Computed values

PBEsol gives Ba₂SrReO₆ [C2/m, No. 12] a density of states within about 0.2 eV of the Fermi energy of 0.520 states/eV per atom.
PBEsol gives a (110) slab of Zr₂TaFe (about 9 Å thick, with Co for the outermost Fe) a density of states within about 0.2 eV of the Fermi energy of 0.890 states/eV per atom.
TM predicts that the (10-11) surface of AlB2-type CrB2 [P6/mmm] (5.8 Å film) has a density of states within about 0.2 eV of the Fermi energy of 0.540 states/eV per atom, a DOS spin polarization near EF of 6.82 % and a largest atomic spin magnetic moment of 0.296 μ_B.
r²SCAN gives RuPdGa2 [P4/mmm] a density of states within about 0.2 eV of the Fermi energy of 0.227 states/eV per atom and an average vF of 7.799 10⁵ m/s.